Calculated properties

We ran r2SCAN meta-GGA on the (100) surface of CoAg3Cu2 [C2/m] (16.4 Å film) and found that its electronic density of states near the Fermi level (within about 0.2 eV) is 0.367 states/eV per atom, its spin polarisation near the Fermi level is -23.37 % and its largest on-site spin moment is 1.939 μ_B.